Computed values

## InSb2Te [C2/m]
r²SCAN+rVV10 results
average QTAIM charge of In: 0.58 e
average QTAIM charge of Sb: -0.02 e
average QTAIM charge of Te: -0.54 e

## Y$_{8}$SiSe$_{3}$S$_{3}$ [#166]
r2SCAN results
ΔE$_{f}$: -1.9 eV/atom

## Na2Co2B12O21 [C2/c]
r²SCAN+U results
average QTAIM charge of Na: 0.91 e
average QTAIM charge of Co: 1.46 e
average QTAIM charge of B: 2.43 e
average QTAIM charge of O: -1.62 e

## Ru2ZnP [Cmcm]
r2SCAN results
average interband dielectric loss factor ε″ over the 800–2500 nm band: 17

## Ga$_{12}$RhSc$_{3}$ [#123]
r2SCAN results
CIELAB lightness L*: 85
a* value: -1
CIELAB b* (+ yellow, − blue): 2
C* (CIELAB color): 2

## Y2Ru2Al [C2/c]
r2SCAN results
elastic modulus c$_{44}$: 40.8 GPa
elastic modulus c$_{55}$: 43.0 GPa
elastic modulus c$_{66}$: 39.5 GPa
elastic modulus c$_{15}$: -22.3 GPa
elastic modulus c$_{25}$: 3.8 GPa
elastic modulus c$_{35}$: 0.0 GPa

## Hf$_{3}$Lu$_{4}$O$_{12}$ [#2]
r2SCAN results
O 2p orbital occupancy per atom: 4.9
occupied O 2p band center relative to the valence band maximum: -2.18 eV

## Ca$_{3}$Na$_{2}$Br$_{6}$Cl$_{2}$ [#166]
r²SCAN+rVV10 results
elastic modulus c$_{11}$: 33.0 GPa
elastic modulus c$_{12}$: 13.0 GPa
elastic modulus c$_{13}$: 10.4 GPa
elastic modulus c$_{33}$: 33.9 GPa
elastic modulus c$_{44}$: 4.0 GPa
elastic modulus c$_{14}$: -1.0 GPa